DFT results

Pca2₁ HfO₂ with Mg on 6.25% and W on 6.25% of the cation sites, relaxed lattice parameters and positions (zero stress), one Hf₂₈Mg₂W₂O₆₄ SQS, no configurational averaging
functional: r2SCAN
remark: not checked against measurements
VRH bulk modulus: 194 GPa
GH: 107 GPa

cation-anion co-doped m-ZrO₂ (P21/c), La on 3.12% of cation sites, H on 1.56% of anion sites, relaxed lattice parameters and positions (zero stress), one Zr₃₁LaO₆₃H SQS, no configurational averaging
functional: r2SCAN+rVV10
remark: not checked against measurements
VRH bulk modulus: 162 GPa
GH: 89 GPa

polar orthorhombic (Pca21) HfO2 with Y on 12.5% of the cation sites and W on 6.25% of the cation sites, stress-free, one quasi-random Hf26Y4W2O64 cell
functional: r2SCAN
remark: not checked against measurements
VRH bulk modulus: 185 GPa
GH: 100 GPa

polar orthorhombic (Pca21) Hf₀.₅Zr₀.₅O₂ with Al on 3.12% of the cation sites and H on 1.56% of the anion sites, relaxed lattice parameters and positions (zero stress), one Zr₁₆Hf₁₅AlO₆₃H SQS, no configurational averaging
functional: HSE06
remark: not checked against measurements
VRH bulk modulus: 207 GPa
GH: 109 GPa